Simulation summary

We ran r2SCAN + a Boltzmann size-effect model on LuCu2 [Imma] ((100) top surface, current in that plane and perpendicular to [010], single crystal with fully diffuse surfaces) (remark: not checked against measurements; its bulk resistivity comes from a calculation that missed its lab check) and found that its square-wire resistivity at 295 K and 5 nm linewidth is 62.8 uOhm cm, its square-wire resistivity at 295 K and 10 nm linewidth is 44.1 uOhm cm and its square-wire resistivity at 295 K and 20 nm linewidth is 34.8 uOhm cm.

We ran r2SCAN + spin-orbit coupling + a Boltzmann size-effect model on GaPtSc [Pnma] (Fuchs–Sondheimer p = 0, no grain-boundary scattering, averaged over orientations) (remark: not checked against measurements; its bulk resistivity comes from a calculation that missed its lab check) and found that its square-wire resistivity at 295 K and 5 nm linewidth is 71.7 uOhm cm, its square-wire resistivity at 295 K and 10 nm linewidth is 52.7 uOhm cm, its square-wire resistivity at 295 K and 20 nm linewidth is 43.4 uOhm cm and its square-wire resistivity at 295 K and 50 nm linewidth is 38.2 uOhm cm.

When Co2MoB4 [Immm] (Fuchs–Sondheimer p = 0, no grain-boundary scattering, averaged over orientations) is calculated with r2SCAN + spin-orbit coupling + a Boltzmann size-effect model (remark: not checked against measurements; its bulk resistivity comes from a calculation that missed its lab check), the square-wire resistivity at 295 K and 5 nm linewidth is 44.4 uOhm cm, the square-wire resistivity at 295 K and 10 nm linewidth is 28.1 uOhm cm, the square-wire resistivity at 295 K and 20 nm linewidth is 19.7 uOhm cm and the square-wire resistivity at 295 K and 50 nm linewidth is 14.7 uOhm cm.

When Nb3B4 [Immm] ((100)-oriented single crystal, current in the (100) plane at 90° to [010], completely diffuse boundary scattering at the surfaces) is calculated with r2SCAN + a Boltzmann size-effect model (remark: not checked against measurements; its bulk resistivity comes from a calculation that missed its lab check), the square-wire resistivity at 295 K and 5 nm linewidth is 35.0 uOhm cm, the square-wire resistivity at 295 K and 10 nm linewidth is 23.1 uOhm cm and the square-wire resistivity at 295 K and 20 nm linewidth is 17.1 uOhm cm.

When Lu2Au2In [P4/mbm] ((100) top surface, current in that plane and perpendicular to [001], single crystal with fully diffuse surfaces) is calculated with RPBE + a Boltzmann size-effect model (remark: not checked against measurements; its bulk resistivity comes from a calculation that missed its lab check; the phonons aren't converged; the lattice has imaginary phonons at 295 K in one or more functionals), the square-wire resistivity at 295 K and 5 nm linewidth is 89.4 uOhm cm, the square-wire resistivity at 295 K and 10 nm linewidth is 71.9 uOhm cm and the square-wire resistivity at 295 K and 20 nm linewidth is 63.2 uOhm cm.

When Sn4Ni3 [C2/m] ((110)-oriented single crystal, current in the (110) plane at 90° to [001], completely diffuse boundary scattering at the surfaces) is calculated with r2SCAN + a Boltzmann size-effect model (remark: not checked against measurements; its bulk resistivity comes from a calculation that missed its lab check), the square-wire resistivity at 295 K and 5 nm linewidth is 76.8 uOhm cm, the square-wire resistivity at 295 K and 10 nm linewidth is 48.8 uOhm cm and the square-wire resistivity at 295 K and 20 nm linewidth is 34.7 uOhm cm.

When MoB [I41/amd] ((001)-oriented single crystal, current in the (001) plane at 90° to [100], completely diffuse boundary scattering at the surfaces) is calculated with r2SCAN + a Boltzmann size-effect model (remark: not checked against measurements; its bulk resistivity comes from a calculation that missed its lab check), the square-wire resistivity at 295 K and 5 nm linewidth is 30.1 uOhm cm, the square-wire resistivity at 295 K and 10 nm linewidth is 20.9 uOhm cm and the square-wire resistivity at 295 K and 20 nm linewidth is 16.2 uOhm cm.

We ran r2SCAN + spin-orbit coupling + a Boltzmann size-effect model on AlLuSi [Cmcm] (Fuchs–Sondheimer p = 0, no grain-boundary scattering, averaged over orientations) (remark: not checked against measurements; its bulk resistivity comes from a calculation that missed its lab check) and found that its square-wire resistivity at 295 K and 5 nm linewidth is 61.3 uOhm cm, its square-wire resistivity at 295 K and 10 nm linewidth is 39.0 uOhm cm, its square-wire resistivity at 295 K and 20 nm linewidth is 27.6 uOhm cm and its square-wire resistivity at 295 K and 50 nm linewidth is 20.9 uOhm cm.